Pd7V in I4/mmm (uniaxial [110] strain of +2%, laterally clamped) was studied in MEAM (force field), where its strain energy equals 4.978 meV atom⁻¹ and its uniaxial stress σ (positive in tension) equals 5.238 GPa.
Within PET-OMat-S+D3(BJ) (machine-learned potential), SnMg2SiN4 in I-42m (uniaxial [100] strain of -4.5%, laterally clamped) is found to have a strain energy of 15.82 meV atom⁻¹ and a uniaxial stress σ (positive in tension) of -9.381 GPa.